Crystal  Symmetry  System  Theory  Thermoelectric power at 600 K and a carrier density of 1e+18 cm⁻³ [μV K⁻¹]  Thermoelectric power at 600 K and a carrier density of 1e+19 cm⁻³ [μV K⁻¹]  Thermoelectric power at 600 K and a carrier density of 1e+20 cm⁻³ [μV K⁻¹]
Sr4SbPO  No. 107  conduction electrons  HSE06 with spin–orbit coupling  -445  -253  -98